DFT results

DFT (LDA) predicts that Al2TlZr (P4/mmm) has a density of states within about 0.2 eV of the Fermi energy of 0.536 states/eV per atom, a polycrystalline shear modulus in the Voigt-Reuss-Hill approximation of 31.64 GPa, a Hill-averaged Young's modulus of 85.67 GPa, a C11 of 128.4 GPa, a C12 of 111.5 GPa and a C13 of 63.75 GPa.

HSE06+D3(BJ) predicts that HfTe (P4/nmm) ((001)-plane biaxial strain: +1.2%) (remark: doubtful: it relaxed to a cell whose proportions differ from the given one's by over 8%) has a density of states within about 0.2 eV of the Fermi energy of 0.331 states/eV per atom, a ⟨v_F⟩ of 3.618 10⁵ m/s, a strain energy of 3.490 meV atom⁻¹ and a mean in-plane stress (negative in compression) of 2.440 GPa.

r²SCAN+SOC gives Pd5Re (Cmmm) a density of states within about 0.2 eV of the Fermi energy of 0.849 states/eV per atom.

vdW-DF2 gives Sr3Zn (P4/mmm) (+3% biaxial strain in (001), no Poisson relaxation) a density of states within about 0.2 eV of the Fermi energy of 1.029 states/eV per atom, a ⟨v_F⟩ of 3.106 10⁵ m/s, a strain energy of 7.824 meV atom⁻¹ and a mean in-plane stress (negative in compression) of 0.946 GPa.

hybrid DFT (HSE06) gives PbAl2SnO6 (P4/mmm) (on the lattice of BaAl2SnO6) (remark: doubtful: the average over energy may be far from the value at the Fermi level itself, and can even change the other way) a density of states within about 0.2 eV of the Fermi energy of 0.080 states/eV per atom.

AM05 gives Co3RuSc4 (P4/mmm) (remark: doubtful: the k-mesh, or the interpolation on it, may be too coarse) a density of states within about 0.2 eV of the Fermi energy of 0.371 states/eV per atom.

DFT (r2SCAN) predicts that CoIrRu4 (P3m1) (uniaxially strained by -1.6% along [11-20]) has a density of states within about 0.2 eV of the Fermi energy of 0.851 states/eV per atom, a spin polarization around the Fermi energy of 0.90 % and a highest spin magnetic moment among all atomic sites of 1.829 Bohr magnetons.

DFT (PBEsol) predicts that FeMnNi5Pt (Amm2) (keeping the MnFeCoNi5 lattice) has a density of states within about 0.2 eV of the Fermi energy of 0.778 states/eV per atom, a spin polarization around the Fermi energy of -18.25 %, a polycrystalline shear modulus in the Voigt-Reuss-Hill approximation of 131.3 GPa, a Hill-averaged Young's modulus of 343.6 GPa, a highest spin magnetic moment among all atomic sites of 3.074 Bohr magnetons and a Poisson's ratio (Voigt–Reuss–Hill average) of 0.308.

DFT (r2SCAN) predicts that CoNi4Si3Y2 (P-4m2) (P = 2 GPa) has a density of states within about 0.2 eV of the Fermi energy of 0.622 states/eV per atom, a spin polarization around the Fermi energy of -11.66 % and a highest spin magnetic moment among all atomic sites of 1.923 Bohr magnetons.

DFT (r2SCAN) gives IrPt (Pm-3m) a density of states within about 0.2 eV of the Fermi energy of 1.450 states/eV per atom, a ⟨v_F⟩ of 3.812 10⁵ m/s and an E − E(I41/amd) of 344.6 meV atom⁻¹.

DFT (PBEsol) predicts that B4Nb3 (Immm) (+2.4% biaxial strain in (010), no Poisson relaxation) has a density of states within about 0.2 eV of the Fermi energy of 0.300 states/eV per atom, a strain energy of 24.34 meV atom⁻¹ and a mean in-plane stress (negative in compression) of 15.20 GPa.

MS1 predicts that MnP-type AsMo (Pnma) ((001)-plane biaxial strain: +1%) has a density of states within about 0.2 eV of the Fermi energy of 0.533 states/eV per atom.

rev-vdW-DF2 predicts that Hf2Se3Te3Zr (P3m1) has a density of states within about 0.2 eV of the Fermi energy of 0.257 states/eV per atom.

r²SCAN+rVV10 gives AlPt (R-3m) a density of states within about 0.2 eV of the Fermi energy of 0.338 states/eV per atom and a ⟨v_F⟩ of 8.891 10⁵ m/s.

revTPSS predicts that Ge3Ni4Si (Pm) ((010)-plane biaxial strain: +3%) has a density of states within about 0.2 eV of the Fermi energy of 0.318 states/eV per atom.

hybrid DFT (HSE06) predicts that Mo2Ti2V (R-3m) (P = 4 GPa) has a density of states within about 0.2 eV of the Fermi energy of 0.937 states/eV per atom.